Computed values

| Compound | Symmetry | Method | Result |
|---|---|---|---|
| Al$_3$AsSb$_2$ | P3m1 | GGA-PBEsol | C$_{13}$ 31.93 GPa; C$_{33}$ 113.7 GPa; C$_{44}$ 27.48 GPa; Poisson's ratio (Hill) 0.273; estimated Vickers hardness (empirical correlation) 4.695 GPa; longitudinal wave velocity of the polycrystalline aggregate 4.943 km/s |
| Eu2CuZn | R3m | rVV10 | C$_{13}$ 16.77 GPa; C$_{33}$ 24.10 GPa; C$_{44}$ 10.52 GPa; maximum local spin moment 6.909 μB; Poisson's ratio (Hill) 0.331; longitudinal wave velocity of the polycrystalline aggregate 2.436 km/s |